First-principles data

DFT-r2SCAN run on tetragonal Y-Rh-Ir-Ga compound YRhIrGa2 (I-4m2, No. 119) finished: nearest-neighbour bond length d(Ir–Ga) = 2.45 Å, nearest-neighbour bond length d(Rh–Ga) = 2.45 Å, nearest-neighbour bond length d(Y–Ga) = 3.24 Å
DFT-r2SCAN run on Mg14ZrCu (P-6m2) finished: energy width ΔE of the hyperbolic window = 0.00 eV, average imaginary part of the interband relative permittivity (800–2500 nm) = 72
r²SCAN+rVV10 run on monoclinic La4CSe3 (P2/c, No. 13) finished: occupation n_5d per La atom = 2.0, occupation n_4f per La atom = 0.2, occupied La 4f band center relative to the Fermi level = -2.41 eV, occupation n_2p per C atom = 3.2, occupied C 2p band center relative to the Fermi level = -1.63 eV, occupation n_4p per Se atom = 4.5
r²SCAN+rVV10 run on monoclinic potassium neptunium sulfide K2NpS3 (C2/m, No. 12) finished: electron DOS mass m_de = 15 m_0, effective density of states for electrons at T = 300 K = 1.4e+21 cm⁻³, energy distance to the next-lowest conduction band with the same spin orientation = 0.01 eV, hole effective mass m_p* = 15 m_0, hole DOS mass m_dh = 12 m_0, effective density of states at the valence band edge at 300 K = 1.1e+21 cm⁻³
r²SCAN + SOC run on triclinic C7H11NOS (P-1, No. 2) finished: valence-band spin splitting = 0.00 meV, coefficient α of the SOC-induced valence-band spin splitting = 0.00 eV Å, conduction band spin-splitting energy = 0.00 meV, linear spin-splitting coefficient of the conduction band = 0.00 eV Å
r²SCAN+rVV10 shifted to the HSE06 gap run on La4AsP2N (Cmcm) finished: refractive index in the long-wavelength limit = 3.45, optical dielectric constant = 11.9, RI at 589 nm = 3.55, long-wavelength birefringence = 0.341, refractive-index anisotropy at 589 nm = 0.533, lowest photon energy with direct absorption coefficient α_dir ≥ 1 μm⁻¹ = 0.58 eV
DFT-HSE06 run on monoclinic platinum(II) sulfate (Cc, No. 9) finished: computed direct band gap = 3.73 eV, computed fundamental gap including spin–orbit effects = 3.44 eV, computed minimum direct band gap with spin-orbit coupling = 3.55 eV
DFT-HSE06 run on monoclinic C9H16BNS (Cc, No. 9) finished: computed direct band gap = 4.30 eV, computed fundamental gap including spin–orbit effects = 4.26 eV